Simulation summary

RPBE//rev-vdW-DF2 gives Al(N(CH3)2)Cp adsorbed on Al-terminated NiAl(100) (remark: the same calculation in rev-vdW-DF2 missed its lab check; an adsorbate's ring lies on the surface, and has nearly left its metal) a formation energy (against Al(s), CH4(g), NH3(g) and H2(g)) of 7.31 eV.